[r²SCAN+rVV10] bare Cu2O(111) surface, C atom (bonded to O and Mo, and to O and 2 Cu of the surface) of intact adsorbed Mo(CO)6, areal coverage of 0.81 per square nanometer (remark: another termination may be more stable; the surface is metastable, as it has a lower form; partly dissociated, with a bond stretched by over 18%; includes a rearrangement of the slab; a bond of the surface opens): carbon–oxygen bond length = 1.27 Å, carbon–molybdenum bond length = 2.43 Å, interatomic distance of the C-O bond (adsorbate to substrate) = 1.32 Å, distance from C to the nearest surface Cu atom = 2.00 Å, maximum C–Cu bond distance to the substrate = 2.34 Å, Δz above the uppermost heavy atom of the adsorbate-free surface = 0.3 Å
[RPBE at r²SCAN's lattice] HZO [#7], C_O-La_Zr complex, orthorhombic (polar), (001) planes occupied alternately by Hf and Zr, defect charge 0, O site with CN = 3, C1 local symmetry: carbon–oxygen bond distance in the defect center = 1.448 Å
[r²SCAN+rVV10] hydroxylated hexagonal La2O3(0001) with a surface OH concentration of 10.0 × 10¹⁴ cm⁻², C atom (in C5H7O2; bonded to O and 2 C; one of 2 alike) of reacted acetylacetone (enol) (split into C5H7O2 (on La) and H (on O)), areal coverage of 0.83 per square nanometer (remark: one of several forms of this termination; the surface is metastable, as it has a lower form; other products may be lower): carbon–oxygen bond length = 1.26 Å, shortest C–C bond length = 1.42 Å, maximum C–C bond length = 1.51 Å, Δz above the uppermost heavy atom of the adsorbate-free surface = 1.8 Å